First-principles data

* PrNi5 in P6/mmm: r²SCAN average Bader volume of Pr 18.1 Å3, average Bader volume of Ni 13.0 Å3
* SbSiTe3 in R-3: r2SCAN+rVV10 bulk-to-shear modulus ratio 1.76, longitudinal sound velocity 2.82 km/s, transverse wave speed c_T 1.60 km/s, average acoustic velocity 1.78 km/s, characteristic Debye temperature Θ 167 K, glass limit of κ_lat 0.33 W m-1 K-1
* HfV(PO4)3 in R3c: r²SCAN m_e* 5.10 m_e
* Cm(HF)(BF4)2F in P2_1/m: r²SCAN E_hull 0.0 meV/atom, cohesive energy 5.17 eV per atom, calculated density 4.54 g/cc, total magnetic moment 0.00 μB per formula unit, DFT+SOC formation energy -3.210 eV per atom
* Nb6IrAl in Pm-3: r²SCAN formation energy from the elements -0.38 eV per atom
* Hf4InC2S in P-6m2: r²SCAN formation energy from the elements -1.16 eV per atom
* Sr2EuMoO6 in C2/m: r²SCAN total magnetic moment per atom 0.70 Bohr magnetons per atom
* Sc5Rh4Cu in P4/mmm: r²SCAN bandwidth of hyperbolic dispersion 0.00 eV, average interband dielectric loss factor ε″ over the 800–2500 nm band 40